IrLaC2 (space group Cc, #9) by DFT-r2SCAN => bulk modulus 170 GPa
C3H8ON2 (space group P21212, #18) by r2SCAN+SOC => valence spin splitting 0.00 meV, conduction spin splitting 0.00 meV
K6IBr5 (space group C2/m, #12) by r2SCAN+rVV10 => electron density of states mass 0.38 m_e, effective density of conduction states at 300 K 5.8e+18 per cm³, distance to the next conduction band 1.71 eV, hole mass 6.2 m_e, hole density of states mass 5.8 m_e, effective density of valence states at 300 K 3.5e+20 per cm³
Al8AuRh2 (space group C2/m, #12) by DFT-r2SCAN => nearest neighbours (Al–Al) 2.43 Å, nearest neighbours (Rh–Al) 2.52 Å, nearest neighbours (Au–Al) 2.61 Å
InScSr (space group P63/mmc, #194) by DFT-r2SCAN => mean Bader charge (Sr) 1.21 e, mean Bader charge (Sc) 1.18 e, mean Bader charge (In) -2.39 e
TaPbCsO4 (space group P21/m, #11) by r2SCAN+rVV10 => formation energy -2.31 eV/atom
PtGdF7 (space group P21/c, #14) by r2SCAN shifted to the HSE06 gap => refractive index at long wavelengths 1.64, electronic permittivity 2.67, refractive index at 589 nm 1.65, birefringence at long wavelengths 0.013, birefringence at 589 nm 0.014, Abbe number 47
Al9Ir3Sc2 (space group Cmcm, #63) by DFT-r2SCAN => permittivity at 633 nm (ε1) 11, permittivity at 633 nm (ε2) 20
SnBaP (space group P4/nmm, #129) by r2SCAN+rVV10 => nearest neighbours (Sn–P) 2.45 Å, nearest neighbours (Ba–P) 3.21 Å
SrRbI2Cl (space group P4/mmm, #123) by r2SCAN shifted to the HSE06 gap+SOC => onset of direct absorption at 1 per μm 4.67 eV, computed onset above band gap 0.25 eV, onset of direct absorption at 10 per μm 5.36 eV, direct absorption at 589 nm 0.00 per μm, efficiency of an ideal solar cell 0.5 μm thick by direct absorption 0.0 %
Cr2PdCsO8 (space group P-3, #147) by DFT-r2SCAN => quadrupole coupling size (Cr) 3.36 MHz, highest NQR line (Cr) 1.69 MHz
Ga7ZnBa2 (space group P-4m2, #115) by DFT-r2SCAN => electrons per atom (filled shells, Ga 4p) 2.4, band centre from the Fermi level (filled shells, Ga 4p) -3.01 eV
MgTa2S4 (space group Imm2) by DFT-HSE06 => computed band gap 0.52 eV
C3H8Cl4N2O2W (space group P21/c, #14) by r2SCAN+rVV10 => electrons per atom (filled shells, C 2p) 2.6, band centre from the valence band top (filled shells, C 2p) -4.91 eV, electrons per atom (filled shells, O 2p) 4.6, band centre from the valence band top (filled shells, O 2p) -3.51 eV, electrons per atom (filled shells, Cl 3p) 5.3, band centre from the valence band top (filled shells, Cl 3p) -2.34 eV
CeTcPH (space group P4/nmm) by DFT-r2SCAN => resistivity times mean free path along worst axis 38.7 ×10⁻¹⁶ Ω m², spin polarisation of current -32 %
VLi4O4F (space group Cc, #9) by DFT-r2SCAN => electron mass (along b) 7.9 m_e, electron mass (along a) 10 m_e
AlLiSbS4 (space group Imma, #74) by DFT-r2SCAN => formation energy -0.88 eV/atom
Mg3Pd2Zn7 (space group R-3m) by DFT-r2SCAN => nearest neighbours (Zn–Zn) 2.53 Å, nearest neighbours (Pd–Zn) 2.59 Å, nearest neighbours (Mg–Pd) 2.95 Å, nearest neighbours (Mg–Zn) 2.99 Å
LaCuZn (space group Pnma) by DFT-r2SCAN => volume 20.8 Å³/atom
Bi6SiTe10 (space group R-3m, #166) by r2SCAN+rVV10 => electron mass (in the ab plane) 0.30 m_e, electron mass (along c) 3.4 m_e
Fr2ICl (space group R-3m) by r2SCAN+SOC => r2SCAN gap with the coupling 3.85 eV
Pt5PdMg2 (space group Pbam, #55) by DFT-r2SCAN => interband ε2 (3 eV) 11, interband ε2 (5 eV) 4.7
Na4Al3CrP8O28 (space group P1, #1) by r2SCAN+U => volume 11.0 Å³/atom
FeScP (space group P21/m, #11) by DFT-r2SCAN => electrons per atom (filled shells, Sc 3d) 2.1, band centre from the Fermi level (filled shells, Sc 3d) -2.79 eV, electrons per atom (filled shells, Fe 3d) 6.8, band centre from the Fermi level (filled shells, Fe 3d) -2.65 eV, electrons per atom (filled shells, P 3p) 4.0, band centre from the Fermi level (filled shells, P 3p) -4.55 eV
AgRu3Y4 (space group P4/mmm, #123) by DFT-r2SCAN => unscreened plasma energy of free electrons 4.25 eV, least unscreened plasma energy over polarisations 4.06 eV, lowest plasmon 11.39 eV, plasmonic quality −ε1/ε2 at 633 nm 0.33, sunlight absorbed by an opaque piece 41 %, daylight through a 10 nm film 33 %
chromium phosphorus tetrasulfide (CrPS4) (space group C2/m, #12) by DFT-r2SCAN => Neel temperature 104 K, mean field temperature 248 K, Curie Weiss temperature -271 K, magnon bandwidth 49 meV, fastest magnon speed 30 km/s; vs experiment: CrPS4 (C2): Néel temperature = 36 K
GaIrNiHf (space group F-43m, #216) by DFT-r2SCAN => electrons per atom (filled shells, Ga 4s) 1.1, band centre from the Fermi level (filled shells, Ga 4s) -7.94 eV, electrons per atom (filled shells, Ga 4p) 2.5, band centre from the Fermi level (filled shells, Ga 4p) -4.17 eV
BaPd (space group P63/mmc) by DFT-r2SCAN => formation energy -0.59 eV/atom
Sn2AlHf6 (space group P-62m, #189) by DFT-r2SCAN => reflectance (450 nm) 45 %, reflectance (550 nm) 57 %, reflectance (633 nm) 59 %, reflectance (650 nm) 59 %
NiCrO5P (space group C2/c, #15) by r2SCAN+U => mean electron effective mass 1.40 m_e
InPdBaSi2 (space group I4mm, #107) by DFT-r2SCAN => computed band gap 0.00 eV
Cu2EuNaF8 (space group I422, #97) by DFT-HSE06 => computed least direct gap 4.13 eV